Relaxed structures from a DFT study of interstitial H next to interstitial O in SiC (P63mc)

They can include metastable forms and reference structures, such as a clean host or a free molecule. Learned potentials proposed many of the starting structures, and made any amorphous part.

A periodic cell (C80HOSi80, charge -1), relaxed in HSE06:
162
Lattice="-6.1558 10.6622 0 7.6948 -2.6655 -10.0772 -12.3116 -5.3311 0" pbc="T T T"
Si -6.157 -5.332 -10.07
Si -3.074 -5.332 -10.075
Si -7.699 -2.655 -10.067
Si -4.615 -2.662 -10.075
Si 4.62 -2.668 -10.07
Si 0.004 -0.002 -10.073
Si 3.078 0.007 -10.07
Si -10.768 2.657 -10.068
Si 1.53 2.662 -10.068
Si -3.075 5.335 -10.072
Si -0.007 5.325 -10.068
C -8.899 0.194 -8.319
C -6.154 -5.33 -8.184
C -3.074 -5.328 -8.187
C -4.61 -2.666 -8.186
C -1.537 -2.671 -8.187
C 1.551 -2.651 -8.188
C 4.626 -2.662 -8.181
C -7.691 -2.643 -8.184
C -6.038 0.027 -8.202
C -3.046 -0.011 -8.191
C -0.003 -0.017 -8.186
C 3.089 0.011 -8.18
C -1.595 2.63 -8.225
C 1.518 2.584 -8.215
C -10.756 2.657 -8.185
C -4.607 2.682 -8.194
C -7.618 2.757 -8.203
C -3.092 5.333 -8.186
C -6.14 5.366 -8.192
C -0.081 5.353 -8.215
Si -4.614 -6.222 -7.558
Si -6.156 -3.55 -7.558
Si -3.075 -3.556 -7.558
Si 0.014 -3.535 -7.558
Si -7.547 -0.853 -7.59
Si -4.563 -0.889 -7.559
Si -1.522 -0.897 -7.557
Si 1.542 -0.876 -7.557
Si 4.616 -0.889 -7.556
Si -6.124 1.801 -7.562
Si -3.087 1.766 -7.569
Si 3.064 1.798 -7.551
Si -9.133 1.889 -7.591
Si -7.665 4.492 -7.559
Si -4.615 4.458 -7.559
Si -3.072 7.105 -7.557
Si 0.008 7.086 -7.551
Si -0.036 1.778 -7.543
Si -1.554 4.408 -7.543
O -9.797 -0.332 -7.389
Si 1.099 4.188 -7.336
H -0.145 3.47 -6.854
C -7.698 -6.221 -5.661
C -6.16 -3.554 -5.666
C -3.083 -3.56 -5.664
C -9.25 -3.545 -5.652
C -7.684 -0.879 -5.695
C -4.614 -0.891 -5.664
C -1.547 -0.906 -5.658
C 1.538 -0.891 -5.657
C -12.315 1.759 -5.653
C -9.224 1.781 -5.696
C -6.154 1.781 -5.668
C -3.092 1.768 -5.666
C -10.777 4.438 -5.666
C -7.697 4.448 -5.664
C -4.636 4.444 -5.66
C -6.156 7.111 -5.66
C -3.083 7.109 -5.658
C -0.029 1.72 -5.631
C -1.603 4.445 -5.631
C -10.899 -0.961 -5.467
Si -7.703 -2.653 -5.055
Si -9.291 -0.033 -5.123
Si -10.769 2.651 -5.056
Si -6.158 -5.332 -5.046
Si -4.62 -2.666 -5.044
Si -1.545 -2.674 -5.038
Si -6.159 0.003 -5.044
Si -3.08 -0.004 -5.038
Si -0.011 -0.029 -5.021
Si 3.075 0.006 -5.042
Si 1.497 2.618 -4.966
Si -7.697 2.661 -5.046
Si -4.62 2.666 -5.04
Si -1.557 2.655 -5.027
Si -9.239 5.326 -5.042
Si -6.164 5.333 -5.036
Si -3.109 5.336 -5.022
Si -0.063 5.318 -4.966
Si -4.615 7.999 -5.036
Si -1.537 7.992 -5.042
C -9.232 -5.325 -3.153
C -7.695 -2.656 -3.161
C -4.619 -2.664 -3.157
C -9.237 -0.002 -3.18
C -6.154 0.004 -3.155
C -13.846 2.666 -3.153
C -10.768 2.659 -3.163
C -7.694 2.663 -3.159
C -4.617 2.667 -3.15
C -12.311 5.333 -3.159
C -9.238 5.328 -3.154
C -10.781 -2.698 -3.093
C -12.344 0.009 -3.093
C -3.078 0 -3.148
C -0.003 -0.015 -3.131
C -1.547 2.661 -3.135
C -6.162 5.331 -3.148
C -3.092 5.337 -3.132
C -7.7 7.99 -3.149
C -4.614 7.999 -3.143
Si -10.774 -4.461 -2.493
Si -7.69 -4.432 -2.531
Si -12.32 -1.782 -2.498
Si -9.238 -1.772 -2.525
Si -6.156 -1.771 -2.525
Si -3.082 -1.777 -2.519
Si -13.867 0.898 -2.492
Si -10.772 0.881 -2.525
Si -7.706 0.882 -2.533
Si -4.617 0.891 -2.517
Si -1.54 0.884 -2.509
Si -9.232 3.547 -2.528
Si -15.373 3.564 -2.532
Si -12.301 3.555 -2.53
Si -6.158 3.55 -2.52
Si -3.083 3.557 -2.51
Si -10.774 6.223 -2.526
Si -7.701 6.215 -2.515
Si -4.627 6.219 -2.51
Si -6.162 8.877 -2.511
C -10.767 -4.452 -0.606
C -12.314 -1.778 -0.608
C -9.231 -1.774 -0.626
C -6.149 -1.767 -0.631
C -13.855 0.901 -0.605
C -10.768 0.887 -0.625
C -7.693 0.888 -0.631
C -4.611 0.895 -0.621
C -1.535 0.887 -0.615
C -9.226 3.547 -0.638
C -15.348 3.579 -0.648
C -12.287 3.563 -0.637
C -6.154 3.551 -0.632
C -3.077 3.561 -0.616
C -13.834 6.238 -0.639
C -10.771 6.229 -0.638
C -7.702 6.215 -0.625
C -4.623 6.224 -0.619
C -9.234 8.889 -0.631
C -6.155 8.878 -0.62
Si -16.89 2.688 -0.06
Si -7.685 -2.65 -0.004
Si -9.229 0.001 -0.001
Si -6.151 0.008 -0.001
Si -13.818 2.681 -0.005
Si -10.757 2.664 -0.004
Si -12.3 5.342 -0.008
Si -9.246 5.322 -0.01
Si -15.362 5.354 -0.006

A periodic cell (C80HOSi80, net moment 1 μB), relaxed in HSE06:
162
Lattice="-6.1558 10.6622 0 7.6948 -2.6655 -10.0772 -12.3116 -5.3311 0" pbc="T T T"
Si 4.588 -2.67 -10.054
Si 1.541 -2.639 -10.06
Si -6.155 0.021 -10.072
Si -7.756 2.665 -10.075
Si 0.004 5.314 -10.069
Si -4.831 2.675 -9.953
Si -3.182 5.673 -9.885
C -6.155 -5.325 -8.192
C -3.08 -5.331 -8.194
C -7.691 -2.664 -8.191
C -4.615 -2.66 -8.194
C -1.54 -2.659 -8.194
C 4.624 -2.654 -8.169
C 1.527 -2.647 -8.17
C -9.237 -0.001 -8.187
C -6.161 0.001 -8.186
C -3.077 0.008 -8.194
C 0.004 0.003 -8.189
C 3.081 0.002 -8.187
C -10.781 2.663 -8.19
C -7.712 2.659 -8.189
C -1.545 2.665 -8.221
C 1.549 2.664 -8.187
C -6.156 5.338 -8.192
C -0.005 5.329 -8.184
C -4.666 2.659 -8.124
C -3.093 5.359 -8.085
Si -4.621 -6.222 -7.568
Si -6.153 -3.55 -7.568
Si -3.076 -3.55 -7.571
Si -0.002 -3.542 -7.554
Si -7.698 -0.892 -7.558
Si -4.616 -0.884 -7.566
Si -1.535 -0.885 -7.56
Si 4.621 -0.884 -7.557
Si -9.247 1.776 -7.556
Si -3.086 1.782 -7.565
Si 0.005 1.777 -7.562
Si 3.084 1.776 -7.556
Si -7.692 4.437 -7.575
Si -1.546 4.441 -7.559
Si 1.539 4.44 -7.555
Si -0.005 7.113 -7.551
Si 1.537 -0.882 -7.547
Si -6.19 1.763 -7.525
Si -4.63 4.45 -7.514
Si -3.081 7.146 -7.537
C -7.699 -6.217 -5.666
C -9.233 -3.554 -5.662
C -6.156 -3.552 -5.675
C -3.072 -3.557 -5.679
C -10.77 -0.889 -5.661
C -7.694 -0.89 -5.663
C -4.613 -0.883 -5.676
C -1.538 -0.889 -5.666
C 1.539 -0.883 -5.654
C -12.312 1.777 -5.656
C -9.235 1.776 -5.661
C -3.074 1.779 -5.67
C -0.001 1.778 -5.668
C -10.769 4.441 -5.675
C -7.667 4.426 -5.695
C -1.533 4.439 -5.663
C -6.153 7.107 -5.659
C -6.16 1.765 -5.647
C -4.614 4.443 -5.64
C -3.075 7.126 -5.637
Si -6.164 -5.333 -5.07
Si -4.615 -2.658 -5.067
Si -9.196 5.311 -5.101
Si -7.695 -2.667 -5.043
Si -1.538 -2.668 -5.044
Si -12.309 -0.001 -5.037
Si -9.232 -0.001 -5.038
Si -6.154 -0.008 -5.035
Si -3.075 0 -5.044
Si -0.002 0.001 -5.039
Si 3.076 0.002 -5.037
Si -13.848 2.672 -5.028
Si -10.774 2.667 -5.041
Si -7.69 2.659 -5.042
Si -4.614 2.662 -5.037
Si -1.537 2.666 -5.039
Si 1.539 2.665 -5.041
Si -6.148 5.328 -5.039
Si -3.069 5.339 -5.037
Si -4.616 8.002 -5.03
C -10.776 -2.667 -3.152
C -7.699 -2.667 -3.151
C -4.622 -2.678 -3.182
C -6.146 -0.012 -3.152
C -3.079 -0.008 -3.151
C -7.674 2.651 -3.158
C -4.605 2.66 -3.153
C -1.537 2.661 -3.15
C -12.324 5.326 -3.179
C -9.158 5.287 -3.243
C -6.13 5.321 -3.155
C -9.237 -5.33 -3.148
C -12.306 0.001 -3.148
C -9.23 0.002 -3.149
C -0.006 -0.002 -3.15
C -13.841 2.675 -3.136
C -10.769 2.671 -3.146
C -3.062 5.333 -3.148
C -7.696 7.99 -3.15
C -4.618 7.998 -3.142
Si -10.72 6.153 -2.741
Si -10.782 -4.443 -2.519
Si -7.703 -4.439 -2.52
Si -12.313 -1.777 -2.52
Si -9.24 -1.775 -2.521
Si -6.159 -1.786 -2.522
Si -3.088 -1.785 -2.527
Si -13.84 0.895 -2.517
Si -10.769 0.892 -2.519
Si -7.682 0.879 -2.517
Si -4.613 0.886 -2.517
Si -1.544 0.885 -2.513
Si -9.205 3.532 -2.539
Si -6.139 3.545 -2.521
Si -15.391 3.556 -2.517
Si -12.304 3.571 -2.517
Si -3.07 3.554 -2.519
Si -7.657 6.205 -2.539
Si -4.598 6.218 -2.519
Si -6.159 8.884 -2.515
H -9.666 6.997 -1.096
C -10.299 6.121 -0.974
C -10.812 -4.438 -0.626
C -12.321 -1.769 -0.627
C -9.264 -1.761 -0.628
C -6.234 -1.714 -0.638
C -13.831 0.911 -0.623
C -10.777 0.907 -0.626
C -7.689 0.884 -0.626
C -4.617 0.901 -0.628
C -1.559 0.887 -0.62
C -9.178 3.476 -0.642
C -6.134 3.546 -0.626
C -15.396 3.56 -0.623
C -12.288 3.631 -0.611
C -3.068 3.563 -0.625
C -13.943 6.238 -0.621
C -7.594 6.196 -0.633
C -4.578 6.221 -0.626
C -9.256 8.87 -0.612
C -6.166 8.883 -0.621
O -11.36 6.579 -0.169
Si -10.791 -2.659 -0.004
Si -7.738 -2.637 -0.002
Si -15.364 0.008 -0.001
Si -12.305 0.008 -0.003
Si -9.236 0.014 -0.004
Si -0.027 -0.001 0.001
Si -7.659 2.63 -0.001
Si -10.755 2.682 0
Si -4.601 2.667 -0.001
Si -1.541 2.666 -0.003
Si -9.043 5.198 -0.015
Si -6.091 5.32 0.001
Si -4.619 7.995 0.001

A periodic cell (C80HOSi80, charge +1), relaxed in HSE06:
162
Lattice="-6.1558 10.6622 0 7.6948 -2.6655 -10.0772 -12.3116 -5.3311 0" pbc="T T T"
Si 1.544 -2.656 -10.072
Si 4.65 -2.603 -10.072
Si -9.228 -0.004 -10.075
Si 0.012 0.001 -10.071
Si 1.612 2.664 -10.065
Si 0.044 5.357 -10.059
Si -1.318 2.64 -9.952
Si -2.991 5.534 -9.954
C -4.581 2.686 -8.265
C -6.152 -5.323 -8.193
C -3.073 -5.327 -8.194
C -7.687 -2.663 -8.191
C -4.609 -2.659 -8.193
C -1.534 -2.662 -8.189
C 1.542 -2.661 -8.184
C 4.623 -2.653 -8.186
C -9.228 0.001 -8.186
C -6.154 -0.001 -8.195
C -3.075 0.005 -8.193
C 0.005 0.004 -8.183
C 3.075 0.005 -8.195
C -10.769 2.669 -8.191
C -7.696 2.666 -8.195
C 1.561 2.664 -8.174
C -6.152 5.331 -8.194
C 0.013 5.339 -8.176
C -1.485 2.659 -8.114
C -3.059 5.378 -8.116
Si -4.613 -6.218 -7.571
Si -3.073 -3.551 -7.563
Si 0.001 -3.55 -7.557
Si -6.15 -3.547 -7.569
Si -7.694 -0.889 -7.555
Si -4.614 -0.886 -7.562
Si -1.535 -0.887 -7.556
Si 1.539 -0.886 -7.556
Si 4.61 -0.882 -7.577
Si -9.234 1.776 -7.556
Si -6.155 1.777 -7.574
Si -3.055 1.776 -7.568
Si 3.093 1.777 -7.551
Si -7.694 4.444 -7.563
Si -4.609 4.461 -7.57
Si 0.005 7.119 -7.552
Si 0.04 1.765 -7.51
Si 1.551 4.442 -7.547
Si -1.515 4.457 -7.525
Si -3.073 7.146 -7.517
C -7.73 -6.235 -5.701
C -9.23 -3.557 -5.658
C -6.161 -3.556 -5.677
C -3.08 -3.555 -5.666
C -10.77 -0.889 -5.655
C -7.694 -0.889 -5.661
C -4.619 -0.887 -5.666
C -1.544 -0.889 -5.661
C 1.526 -0.893 -5.665
C -12.315 1.779 -5.659
C -9.234 1.776 -5.662
C -6.149 1.78 -5.678
C -3.08 1.782 -5.674
C -10.78 4.44 -5.678
C -7.697 4.441 -5.667
C -4.618 4.436 -5.676
C -6.161 7.105 -5.662
C 0.013 1.77 -5.633
C -1.533 4.446 -5.645
C -3.088 7.115 -5.642
Si -6.203 -5.356 -5.125
Si -4.622 -2.664 -5.062
Si 3.061 -0.007 -5.051
Si -9.237 5.326 -5.062
Si -10.765 -2.665 -5.026
Si -7.695 -2.666 -5.042
Si -1.543 -2.667 -5.036
Si -12.307 0.003 -5.031
Si -9.233 0 -5.036
Si -6.157 -0.001 -5.042
Si -3.08 0.003 -5.044
Si -0.005 -0.006 -5.029
Si -10.774 2.665 -5.044
Si -7.696 2.665 -5.043
Si -4.615 2.666 -5.042
Si -1.535 2.666 -5.036
Si -6.156 5.328 -5.045
Si -3.081 5.33 -5.039
Si -4.627 7.998 -5.032
Si -1.55 7.993 -5.044
C -12.415 5.272 -3.269
C -9.269 -5.345 -3.164
C -3.087 0 -3.155
C -13.877 2.645 -3.16
C -4.621 2.662 -3.154
C -1.542 2.665 -3.15
C -6.161 5.324 -3.156
C -3.088 5.321 -3.154
C -10.773 -2.666 -3.142
C -7.7 -2.669 -3.147
C -4.635 -2.69 -3.15
C -12.312 0 -3.147
C -9.234 0 -3.148
C -6.158 -0.006 -3.148
C -0.014 -0.006 -3.144
C -10.778 2.664 -3.149
C -7.7 2.667 -3.149
C -9.265 5.328 -3.15
C -7.705 7.991 -3.138
C -4.633 7.99 -3.146
Si -10.899 6.147 -2.78
Si -7.747 -4.454 -2.559
Si -12.346 3.517 -2.557
Si -10.792 -4.444 -2.522
Si -12.312 -1.776 -2.519
Si -9.237 -1.775 -2.516
Si -6.161 -1.785 -2.514
Si -3.078 -1.766 -2.512
Si -13.861 0.872 -2.525
Si -10.773 0.886 -2.518
Si -7.696 0.888 -2.519
Si -4.621 0.889 -2.519
Si -1.544 0.892 -2.518
Si -15.408 3.544 -2.524
Si -3.082 3.549 -2.521
Si -9.243 3.555 -2.514
Si -6.157 3.552 -2.52
Si -7.685 6.215 -2.511
Si -4.618 6.214 -2.519
Si -6.162 8.884 -2.511
H -9.639 6.872 -1.347
O -11.33 5.897 -1.104
C -13.928 6.21 -0.651
C -10.793 -4.434 -0.629
C -12.298 -1.762 -0.626
C -9.221 -1.773 -0.624
C -6.13 -1.791 -0.61
C -13.848 0.865 -0.631
C -10.76 0.901 -0.625
C -7.689 0.892 -0.623
C -4.613 0.893 -0.624
C -1.521 0.925 -0.626
C -15.396 3.548 -0.628
C -12.357 3.492 -0.65
C -9.231 3.586 -0.61
C -6.149 3.558 -0.625
C -3.076 3.55 -0.627
C -7.575 6.232 -0.605
C -4.577 6.22 -0.625
C -6.135 8.899 -0.62
C -9.164 8.982 -0.608
C -10.231 6.531 -0.499
Si -12.316 -5.319 -0.001
Si -10.768 -2.658 -0.005
Si -7.692 -2.672 0
Si -13.837 -2.644 -0.004
Si -15.375 -0.012 -0.002
Si -12.298 0.007 -0.005
Si -9.227 0.004 0.001
Si -13.883 2.62 -0.006
Si -10.774 2.674 0.001
Si -4.615 2.668 -0.003
Si -12.53 5.205 -0.04
Si -15.445 5.324 -0.005

A periodic cell (C80HOSi80, net moment 1 μB), relaxed in HSE06:
162
Lattice="-6.1558 10.6622 0 7.6948 -2.6655 -10.0772 -12.3116 -5.3311 0" pbc="T T T"
Si -6.157 -5.331 -10.071
Si -7.698 -2.657 -10.07
Si -4.615 -2.662 -10.076
Si 4.62 -2.666 -10.074
Si 3.08 0.006 -10.074
Si -10.769 2.658 -10.07
C -8.888 0.2 -8.315
C -6.155 -5.33 -8.186
C -3.076 -5.33 -8.189
C -4.611 -2.664 -8.188
C -1.539 -2.674 -8.191
C 1.549 -2.652 -8.193
C 4.628 -2.666 -8.183
C -7.696 -2.642 -8.186
C -6.032 0.029 -8.206
C -3.041 -0.004 -8.193
C -0.003 -0.037 -8.197
C 3.086 0.014 -8.183
C -1.563 2.648 -8.201
C 1.494 2.588 -8.208
C -10.757 2.652 -8.186
C -4.597 2.683 -8.196
C -7.611 2.76 -8.206
C -3.11 5.343 -8.196
C -0.089 5.329 -8.208
C -6.142 5.368 -8.196
Si -4.615 -6.222 -7.559
Si -6.155 -3.55 -7.559
Si -3.078 -3.559 -7.56
Si 0.012 -3.536 -7.56
Si -7.533 -0.854 -7.593
Si -4.559 -0.887 -7.56
Si -1.529 -0.907 -7.559
Si 1.548 -0.884 -7.559
Si 4.619 -0.887 -7.557
Si -0.036 1.72 -7.564
Si -6.119 1.801 -7.563
Si -3.081 1.769 -7.561
Si -9.126 1.901 -7.594
Si -1.604 4.437 -7.564
Si -7.666 4.494 -7.561
Si -4.628 4.456 -7.561
Si -3.077 7.114 -7.559
Si 3.067 1.798 -7.547
Si 0.009 7.087 -7.547
O -9.783 -0.321 -7.372
Si 1.136 4.209 -7.39
H -0.123 3.481 -6.609
C -7.697 -6.221 -5.663
C -6.161 -3.554 -5.668
C -3.083 -3.56 -5.665
C -9.251 -3.545 -5.652
C -7.682 -0.88 -5.699
C -4.613 -0.891 -5.666
C -1.547 -0.905 -5.661
C 1.538 -0.889 -5.661
C -12.315 1.757 -5.652
C -9.223 1.784 -5.7
C -6.153 1.781 -5.67
C -3.092 1.767 -5.663
C -10.777 4.437 -5.668
C -7.697 4.449 -5.666
C -4.634 4.444 -5.664
C -6.156 7.111 -5.662
C -3.082 7.108 -5.662
C -0.031 1.737 -5.643
C -1.589 4.435 -5.643
C -10.919 -0.973 -5.466
Si -7.699 -2.653 -5.055
Si -9.281 -0.027 -5.135
Si -10.767 2.654 -5.055
Si -6.157 -5.331 -5.046
Si -4.62 -2.667 -5.044
Si -1.546 -2.676 -5.039
Si -6.156 0.004 -5.046
Si -3.081 -0.008 -5.036
Si -0.013 -0.034 -5.026
Si 3.077 0.003 -5.041
Si -1.57 2.647 -5.014
Si 1.503 2.602 -4.956
Si -7.694 2.664 -5.047
Si -4.624 2.666 -5.039
Si -9.239 5.327 -5.044
Si -6.165 5.334 -5.038
Si -3.114 5.337 -5.027
Si -0.073 5.331 -4.956
Si -4.618 7.998 -5.035
Si -1.538 7.994 -5.041
C -9.232 -5.326 -3.154
C -7.696 -2.657 -3.164
C -4.619 -2.665 -3.157
C -9.246 -0.007 -3.192
C -6.155 0.003 -3.158
C -13.845 2.666 -3.154
C -10.768 2.659 -3.164
C -7.695 2.663 -3.16
C -4.617 2.667 -3.151
C -12.31 5.333 -3.16
C -9.237 5.328 -3.156
C -7.699 7.991 -3.15
C -10.782 -2.698 -3.093
C -12.344 0.008 -3.093
C -3.079 -0.001 -3.149
C -0.003 -0.011 -3.137
C -1.547 2.661 -3.133
C -6.161 5.331 -3.149
C -3.089 5.335 -3.138
C -4.613 7.999 -3.143
Si -10.773 -4.464 -2.492
Si -7.689 -4.433 -2.532
Si -12.321 -1.782 -2.496
Si -9.237 -1.774 -2.527
Si -6.157 -1.772 -2.529
Si -3.082 -1.778 -2.522
Si -13.868 0.9 -2.492
Si -10.772 0.884 -2.526
Si -7.707 0.88 -2.542
Si -4.618 0.89 -2.519
Si -1.542 0.882 -2.508
Si -9.232 3.549 -2.529
Si -6.159 3.55 -2.523
Si -15.373 3.564 -2.532
Si -12.301 3.556 -2.532
Si -3.085 3.556 -2.509
Si -10.773 6.221 -2.527
Si -7.701 6.215 -2.522
Si -4.627 6.219 -2.514
Si -6.162 8.876 -2.514
C -10.767 -4.453 -0.607
C -12.314 -1.778 -0.609
C -9.233 -1.775 -0.629
C -6.152 -1.767 -0.635
C -13.855 0.9 -0.607
C -10.769 0.888 -0.628
C -7.696 0.884 -0.639
C -4.611 0.894 -0.623
C -1.535 0.887 -0.617
C -15.348 3.579 -0.648
C -12.287 3.564 -0.64
C -9.226 3.551 -0.635
C -6.154 3.551 -0.631
C -3.077 3.561 -0.617
C -13.832 6.238 -0.641
C -10.767 6.227 -0.634
C -7.701 6.215 -0.629
C -4.623 6.223 -0.618
C -9.235 8.888 -0.63
C -6.157 8.878 -0.618
Si -16.888 2.689 -0.061
Si -10.77 -2.667 0
Si -7.687 -2.651 -0.008
Si -9.232 -0.002 -0.004
Si -6.153 0.007 -0.008
Si -13.815 2.681 -0.009
Si -10.758 2.665 -0.006
Si -7.692 2.657 -0.011
Si -12.3 5.341 -0.01
Si -9.239 5.326 -0.01
Si -6.167 5.326 -0.005
Si -15.36 5.355 -0.009
Si -10.776 8.003 -0.009
Si -7.704 7.988 -0.005

A periodic cell (C80HOSi80, charge -1), relaxed in HSE06:
162
Lattice="-6.1558 10.6622 0 7.6948 -2.6655 -10.0772 -12.3116 -5.3311 0" pbc="T T T"
Si -6.166 -0.004 -10.075
Si -7.782 2.654 -10.075
Si 1.59 -2.665 -10.043
Si 4.553 -2.665 -10.033
Si -4.871 2.616 -9.959
Si -3.11 5.987 -9.817
C -6.151 -5.317 -8.192
C -3.078 -5.335 -8.195
C -7.694 -2.668 -8.191
C -4.615 -2.661 -8.196
C -1.542 -2.666 -8.198
C 1.501 -2.631 -8.153
C -9.239 -0.006 -8.188
C -6.169 -0.012 -8.187
C -3.076 0 -8.197
C 0.003 0.005 -8.192
C 3.081 0.002 -8.187
C -7.72 2.649 -8.187
C -10.779 2.661 -8.19
C -1.543 2.657 -8.218
C 1.545 2.664 -8.19
C -6.151 5.33 -8.2
C -0.004 5.331 -8.19
C 4.653 -2.628 -8.148
C -4.688 2.625 -8.119
C -3.08 5.314 -8.095
Si -4.622 -6.223 -7.568
Si -3.075 -3.553 -7.575
Si -6.152 -3.55 -7.566
Si 0 -3.547 -7.558
Si -7.703 -0.899 -7.556
Si -4.617 -0.887 -7.568
Si -1.532 -0.891 -7.566
Si -9.251 1.772 -7.555
Si -3.092 1.776 -7.573
Si 0 1.775 -7.565
Si 3.08 1.773 -7.558
Si -7.687 4.432 -7.58
Si -1.545 4.435 -7.566
Si 1.534 4.439 -7.559
Si -3.078 7.142 -7.614
Si 1.532 -0.881 -7.545
Si 4.629 -0.876 -7.547
Si -6.201 1.748 -7.516
Si -4.62 4.431 -7.549
Si -0.004 7.118 -7.549
C -7.695 -6.208 -5.654
C -9.234 -3.554 -5.664
C -6.152 -3.551 -5.671
C -3.07 -3.558 -5.684
C -10.77 -0.891 -5.663
C -7.695 -0.895 -5.661
C -4.612 -0.883 -5.679
C -1.536 -0.89 -5.671
C 1.539 -0.879 -5.652
C -12.31 1.775 -5.653
C -9.238 1.773 -5.658
C -3.074 1.78 -5.676
C 0 1.777 -5.668
C -10.769 4.44 -5.672
C -7.668 4.422 -5.698
C -4.613 4.441 -5.661
C -1.529 4.438 -5.666
C -6.152 7.101 -5.665
C -3.074 7.128 -5.664
C -6.167 1.76 -5.642
Si -6.158 -5.33 -5.052
Si -4.609 -2.658 -5.064
Si -1.531 -2.671 -5.052
Si -9.196 5.311 -5.099
Si -3.07 5.346 -5.059
Si -9.236 -5.328 -5.033
Si -7.695 -2.672 -5.04
Si -9.232 -0.004 -5.036
Si -6.154 -0.011 -5.031
Si -3.073 0.003 -5.049
Si -0.001 0.001 -5.039
Si -10.775 2.665 -5.038
Si -7.693 2.656 -5.038
Si -4.615 2.666 -5.048
Si -1.538 2.668 -5.042
Si 1.539 2.664 -5.042
Si -6.143 5.324 -5.049
Si 0.002 5.329 -5.039
Si -4.608 7.996 -5.045
Si -1.544 8 -5.04
C -10.774 -2.668 -3.152
C -7.696 -2.676 -3.153
C -4.607 -2.671 -3.185
C -6.143 -0.015 -3.155
C -3.075 0.001 -3.163
C -0.007 -0.001 -3.151
C -7.676 2.65 -3.156
C -4.606 2.666 -3.167
C -1.536 2.664 -3.153
C -12.307 5.331 -3.156
C -9.155 5.29 -3.244
C -6.13 5.321 -3.163
C -3.063 5.334 -3.16
C -7.687 7.991 -3.165
C -4.617 7.996 -3.151
C -9.237 -5.333 -3.147
C -12.304 0 -3.149
C -9.226 -0.003 -3.148
C -13.842 2.673 -3.143
C -10.767 2.669 -3.144
Si -10.695 6.172 -2.703
Si -10.784 -4.445 -2.518
Si -7.703 -4.447 -2.507
Si -12.311 -1.777 -2.52
Si -9.233 -1.781 -2.519
Si -6.15 -1.794 -2.52
Si -3.07 -1.775 -2.533
Si -13.842 0.892 -2.524
Si -10.765 0.888 -2.518
Si -7.676 0.875 -2.508
Si -4.611 0.894 -2.524
Si -1.546 0.889 -2.505
Si -9.206 3.536 -2.536
Si -6.14 3.547 -2.525
Si -15.392 3.552 -2.521
Si -12.305 3.564 -2.514
Si -3.071 3.557 -2.526
Si -7.658 6.209 -2.544
Si -4.599 6.217 -2.527
Si -6.155 8.883 -2.522
C -10.332 6.17 -0.92
H -9.775 7.102 -0.941
C -6.23 -1.741 -0.661
C -4.616 0.937 -0.652
C -10.827 -4.441 -0.626
C -12.315 -1.767 -0.627
C -9.251 -1.773 -0.628
C -13.837 0.896 -0.628
C -10.769 0.898 -0.626
C -7.675 0.879 -0.622
C -1.565 0.902 -0.616
C -15.401 3.547 -0.625
C -9.187 3.488 -0.64
C -12.31 3.582 -0.612
C -6.14 3.552 -0.629
C -3.068 3.567 -0.629
C -13.985 6.207 -0.614
C -7.603 6.203 -0.64
C -4.584 6.218 -0.63
C -9.18 8.913 -0.65
C -6.154 8.885 -0.626
O -11.481 6.448 -0.208
Si -10.785 -2.663 -0.006
Si -7.711 -2.663 -0.011
Si -15.37 0.002 -0.004
Si -12.302 0.005 -0.006
Si -9.219 0.006 -0.009
Si -0.043 0.003 -0.003
Si -7.663 2.627 -0.005
Si -10.758 2.673 -0.003
Si -4.604 2.675 -0.007
Si -1.54 2.667 -0.005
Si -9.065 5.224 -0.017
Si -6.103 5.322 -0.005
Si -7.684 7.992 -0.004
Si -4.621 7.99 -0.002
